DFT results

| compound | space group | system | functional | defect's formation energy in mid-gap, under the growth that favours it [eV] | interstitial's formation energy in mid-gap, from its element [eV] |
|---|---|---|---|---|---|
| alpha-PbO2-type MgF2 | - | Li at an interstitial site | the study of a defect (r2SCAN, against HSE06's band edges) | -1.68 | -2.28 |
| MgHg2Cd2Se5 | I-4m2 | O at an interstitial site | the study of a defect (r2SCAN+rVV10, against HSE06's band edges) | 2.29 | -0.88 |